Simulation summary

Task: estimate the DFT-PBE result for ordered Ta0.5Nb0.5O2 in Cmmm.
Answer: average DOS within approximately ±0.2 eV of the Fermi level 0.463 states/eV per atom